formula & system & theory & remark & result \\
\hline
amorphous In-Ga-O with In:Ga = 3:1 & In atom (neighbours O at 2.05, 2.08, 2.11, 2.13 and 2.33 Å; nearest metal Ga at 2.99 Å; 3.94 Å from the defect) at interstitial H (charge +1; as a hydroxyl; nearest metals In at 2.4 Å, In at 2.6 Å, In at 2.6 Å, In at 2.8 Å and In at 2.9 Å) & HSE06 ΔSCF on r²SCAN geometries & not checked against measurements; a learned potential made the glass; without the cell's charged background, about 0.2 eV higher per unit of positive charge & XPS chemical shift ΔE$_b$ of the In 3d level relative to its mean in the defect-free film 0.46 eV \\
amorphous oxide with a metal composition of In:Ga:Zn = 1:3:6 & In atom (neighbours O at 2.06, 2.10, 2.14, 2.14 and 2.18 Å; nearest metal Zn at 3.01 Å), defect-free quenched configuration #7 & HSE06 ΔSCF on r²SCAN geometries & not checked against measurements; a learned potential made the glass & XPS chemical shift ΔE$_b$ of the In 3d level relative to its mean in the defect-free film -0.01 eV \\
amorphous oxide with a metal composition of In:Ga:Zn = 3:1:1 & In atom (with a share of the trapped electrons; neighbours O at 2.15, 2.15, 2.21, 2.26 and 2.29 Å; nearest metal Ga at 3.02 Å; 2.08 Å from the defect) at an O vacancy (charge 0; the missing O was bonded to 4 In; nearest metals In at 1.8 Å, In at 2.1 Å, In at 2.4 Å, In at 2.6 Å and In at 3.8 Å) & LAK ΔSCF on r²SCAN geometries & not checked against measurements; a learned potential made the glass & XPS chemical shift ΔE$_b$ of the In 3d level relative to its mean in the defect-free film -0.08 eV \\
amorphous In-Zn oxide (In:Zn = 1:1) & In atom (with a share of the trapped electrons; neighbours O at 2.23, 2.27, 2.29 and 2.31 Å; nearest metal Zn at 2.93 Å; 1.93 Å from the defect) at an O vacancy with one H 2.3 Å away (charge -1; as H on metal; the missing O was bonded to 1 In and 3 Zn; the metals nearest to the vacant site are In at 1.9 Å, Zn at 2.0 Å, Zn at 2.2 Å, Zn at 2.2 Å and In at 3.0 Å) & r²SCAN ΔSCF & not checked against measurements; a learned potential made the glass; it may ionize in a larger cell; metals trap two of the electrons, and in HSE06 such forms are almost never as stable as charge +1; without the cell's charged background, about 0.2 eV higher per unit of positive charge & XPS chemical shift ΔE$_b$ of the In 3d level relative to its mean in the defect-free film -0.58 eV \\
amorphous In-Ga-Zn oxide (In:Ga:Zn = 2:3:1) & In atom (neighbours O at 2.08, 2.08, 2.12, 2.16 and 2.23 Å; nearest metal Ga at 3.08 Å; 2.07 Å from the defect) at an O vacancy (charge +2; the missing O was bonded to 2 In and 1 Ga; nearest metals In at 2.1 Å, In at 2.4 Å, Ga at 2.8 Å, Ga at 3.1 Å and Zn at 3.3 Å) & LAK ΔSCF on r²SCAN geometries & not checked against measurements; a learned potential made the glass; includes a lasting rearrangement of the glass; without the cell's charged background, about 0.2 eV higher per unit of positive charge & XPS chemical shift ΔE$_b$ of the In 3d level relative to its mean in the defect-free film 0.14 eV \\
amorphous oxide with a metal composition of In:Ga:Zn = 3:2:1 & In atom (with a share of the trapped electrons; neighbours O at 2.27, 2.29, 2.31 and 2.42 Å; nearest metal Ga at 2.85 Å; 1.67 Å from the defect) at an O vacancy holding one H (charge -1; as H on metal; the missing O was bonded to 1 In, 1 Ga and 1 Zn; nearest metals In at 1.7 Å, Ga at 1.8 Å, Ga at 2.7 Å, Ga at 3.1 Å and In at 3.7 Å) & r²SCAN ΔSCF & not checked against measurements; a learned potential made the glass; metals trap two of the electrons, and in HSE06 such forms are almost never as stable as charge +1; includes a lasting rearrangement of the glass; without the cell's charged background, about 0.2 eV higher per unit of positive charge & XPS chemical shift ΔE$_b$ of the In 3d level relative to its mean in the defect-free film -0.14 eV \\
amorphous In-Zn-O with In:Zn = 1:3 & In atom (with a share of the trapped electrons; neighbours O at 2.16, 2.23, 2.25, 2.37 and 2.56 Å; nearest metal Zn at 2.91 Å; 3.02 Å from the defect) at interstitial H (charge -1; as a hydroxyl; nearest metals In at 2.4 Å, In at 2.5 Å, Zn at 2.6 Å, Zn at 2.8 Å and In at 3.0 Å) & r²SCAN ΔSCF & not checked against measurements; a learned potential made the glass; it may ionize in a larger cell; metals trap two of the electrons, and in HSE06 such forms are almost never as stable as charge +1; without the cell's charged background, about 0.2 eV higher per unit of positive charge & XPS chemical shift ΔE$_b$ of the In 3d level relative to its mean in the defect-free film -0.46 eV \\
amorphous HfO2 on amorphous InGa3Zn2O8 & In atom (bonded to 3 O at 2.04 to 2.13 Å and 1 N at 2.31 Å; bonded to the added N; 5.9 Å into the amorphous InGa3Zn2O8 from the other interface) at an O vacancy with added N (charge +1; 6.7 Å into the amorphous InGa3Zn2O8 from the interface) in a stack & r²SCAN ΔSCF on HSE06 geometries & atoms' shifts narrowly missed their lab check; one small model of the interface; includes a wider rearrangement of the stack & In 3d BE shift vs. the same atom without the defect 0.07 eV \\
amorphous In-Ga-Zn oxide (In:Ga:Zn = 2:1:2) & In atom (with a share of the trapped electrons; neighbours O at 2.10, 2.15, 2.32 and 2.49 Å; nearest metal Zn at 2.54 Å; 1.97 Å from the defect) at an O vacancy with one H 2.2 Å away (charge -1; as H on metal; the missing O was bonded to 2 In and 1 Zn; the metals nearest to the vacant site are Zn at 1.7 Å, In at 2.0 Å, In at 2.4 Å, Zn at 2.9 Å and Ga at 3.5 Å) & LAK ΔSCF on r²SCAN geometries & not checked against measurements; a learned potential made the glass; metals trap two of the electrons, and in HSE06 such forms are almost never as stable as charge +1; without the cell's charged background, about 0.2 eV higher per unit of positive charge & XPS chemical shift ΔE$_b$ of the In 3d level relative to its mean in the defect-free film -0.51 eV \\
amorphous In-Zn-O with In:Zn = 5:1 & In atom (neighbours O at 2.01, 2.07, 2.08 and 2.13 Å; nearest metal In at 3.42 Å; 2.41 Å from the defect) at an O vacancy (charge +2; the missing O was bonded to 4 In; nearest metals In at 2.4 Å, In at 2.4 Å, In at 2.6 Å, In at 2.7 Å and In at 3.6 Å) & HSE06 ΔSCF on r²SCAN geometries & not checked against measurements; a learned potential made the glass; without the cell's charged background, about 0.2 eV higher per unit of positive charge & XPS chemical shift ΔE$_b$ of the In 3d level relative to its mean in the defect-free film 0.49 eV \\
amorphous oxide with a metal composition of In:Ga:Zn = 5:1:6 & In atom (neighbours O at 1.99, 2.09, 2.12 and 2.49 Å; H at 1.77 Å; nearest metal Zn at 2.94 Å; 1.77 Å from the defect) at an O vacancy holding one H (charge +1; as H on metal; the missing O was bonded to 2 In and 2 Zn; nearest metals In at 1.8 Å, In at 2.1 Å, Zn at 2.4 Å, Zn at 2.7 Å and Zn at 2.9 Å) & HSE06 ΔSCF on r²SCAN geometries & not checked against measurements; a learned potential made the glass; includes a lasting rearrangement of the glass; without the cell's charged background, about 0.2 eV higher per unit of positive charge & XPS chemical shift ΔE$_b$ of the In 3d level relative to its mean in the defect-free film 0.14 eV \\
melt-quenched amorphous InGaZnO$_4$ (quench rate 3 K/ps) & In atom (with a share of the trapped electrons; neighbours O at 2.09, 2.17 and 2.18 Å; nearest metal In at 2.84 Å; 2.15 Å from the defect) at an O vacancy holding one H (charge -1; as H on metal; the missing O was bonded to 2 In and 2 Zn; nearest metals In at 1.7 Å, Zn at 1.9 Å, In at 2.1 Å, Zn at 2.4 Å and Ga at 3.4 Å) & LAK ΔSCF on r²SCAN geometries & not checked against measurements; a learned potential made the glass; it may ionize in a larger cell; metals trap two of the electrons, and in HSE06 such forms are almost never as stable as charge +1; without the cell's charged background, about 0.2 eV higher per unit of positive charge & XPS chemical shift ΔE$_b$ of the In 3d level relative to its mean in the defect-free film -0.47 eV \\
amorphous In-Zn oxide (In:Zn = 2:1) & In atom (with a share of the trapped electrons; neighbours O at 2.11, 2.13, 2.13 and 2.23 Å; nearest metal In at 3.07 Å; 2.0 Å from the defect) at an O vacancy (charge 0; the missing O was bonded to 3 In; nearest metals In at 1.6 Å, In at 2.0 Å, In at 2.1 Å, Zn at 3.6 Å and Zn at 3.6 Å) & r²SCAN ΔSCF & not checked against measurements; a learned potential made the glass & XPS chemical shift ΔE$_b$ of the In 3d level relative to its mean in the defect-free film -0.03 eV \\
amorphous oxide with a metal composition of In:Ga:Zn = 4:1:1 & In atom (with a share of the trapped electrons; neighbours O at 2.06, 2.21, 2.25 and 2.29 Å; nearest metal In at 2.87 Å; 1.88 Å from the defect) at an O vacancy (charge 0; the missing O was bonded to 3 In and 1 Zn; nearest metals In at 1.9 Å, In at 2.2 Å, Zn at 2.5 Å, In at 2.6 Å and Ga at 3.2 Å) & LAK ΔSCF on r²SCAN geometries & not checked against measurements; a learned potential made the glass & XPS chemical shift ΔE$_b$ of the In 3d level relative to its mean in the defect-free film -0.61 eV \\
amorphous In-Ga-O with In:Ga = 2:1 & In atom (neighbours O at 2.14, 2.14, 2.19, 2.20 and 2.39 Å; H at 1.78 Å; nearest metal In at 2.97 Å; 1.78 Å from the defect) at interstitial H (charge -1; as H on metal; nearest metals In at 1.8 Å, In at 1.9 Å, In at 2.9 Å, In at 3.0 Å and Ga at 3.7 Å) & LAK ΔSCF on r²SCAN geometries & not checked against measurements; a learned potential made the glass; usually not the lowest form at this charge; without the cell's charged background, about 0.2 eV higher per unit of positive charge & XPS chemical shift ΔE$_b$ of the In 3d level relative to its mean in the defect-free film -0.37 eV \\
amorphous In2O3 & In atom (neighbours O at 2.07, 2.10, 2.11, 2.22, 2.25 and 2.57 Å; nearest metal In at 3.05 Å), defect-free, quenched sample 6 & HSE06 ΔSCF on r²SCAN geometries & not checked against measurements; a learned potential made the glass & XPS chemical shift ΔE$_b$ of the In 3d level relative to its mean in the defect-free film -0.04 eV \\
amorphous oxide with a metal composition of In:Ga:Zn = 1:4:1 & In atom (with a share of the trapped electrons; neighbours O at 2.05, 2.14, 2.34 and 2.41 Å; nearest metal Ga at 2.78 Å; 1.84 Å from the defect) at an O vacancy (charge 0; the missing O was bonded to 3 In and 1 Ga; nearest metals Ga at 1.6 Å, In at 1.8 Å, In at 2.6 Å, In at 2.7 Å and Ga at 3.2 Å) & HSE06 ΔSCF on r²SCAN geometries & not checked against measurements; a learned potential made the glass & XPS chemical shift ΔE$_b$ of the In 3d level relative to its mean in the defect-free film 0.11 eV \\